Crystal; Symmetry; Method; Remark; Bulk modulus [GPa]
tetragonal PdSr₃Ba; I4mm, tetragonal; HSE03; -; 14
rhombohedral Cd₂SeTe; R3m, rhombohedral; DFT (PBEsol); -; 46
tetragonal ZnCdNi₂Se₄; I-42m, tetragonal; PET-OMat-S (machine-learned potential); -; 61
tetragonal Ga₂Zn₂Y; I4/mmm, tetragonal; PET-OMat-S (machine-learned potential); -; 74
monoclinic Te₂BiAsCl₂; Cm, monoclinic; PET-MAD-S 1.6+D3(BJ) (machine-learned potential); -; 21
trigonal WTaSi₂C₄; P3m1, trigonal; PET-OMAD-S (machine-learned potential); -; 220
tetragonal In₂ZnGeN₄; I-42m, tetragonal; vdW-DF2; -; 115
tetragonal Au₇Co; I4/mmm, tetragonal; EAM (force field); not the ground state; 174